## Si substituting for Al at the metastable form of the coincidence interface of IrAl(110) with O-terminated α-quartz SiO2(0001), areal solute density 1/1.27 nm⁻², commensurate 10:6 surface cells, θ = 0°, ε(SiO<sub>2</sub>) = 1.4%, -0.6%
DFT (r2SCAN) results
remark: not checked against measurements; an idealized interface, with no sites tried inside the SiO2; the partner has distorted; the clean interface may be only metastable; the host has moments that may be an artifact; the conductor would break within itself first; the fracture surfaces are metastable; the bare oxygen-rich face may have a lower form
bulk-to-free-surface segregation energy of a substitutional solute, bulk IrAl to IrAl fracture surface (negative ⇒ segregation favoured): -1.85 eV

## Al(CH<sub>3</sub>)I<sub>2</sub>/Mo(110)
RPBE//rev-vdW-DF2 results
remark: the same calculation in rev-vdW-DF2 missed its lab check; a bond is so stretched that an adsorbate may be little more than its pieces; a pose with a barely broken bond is lower; some starts fell apart, so it may be short-lived
chemisorption or physisorption energy (negative if bound): -2.72 eV
formation energy relative to Al(s), CH<sub>4</sub>(g), HI(g) and H<sub>2</sub>(g): -3.96 eV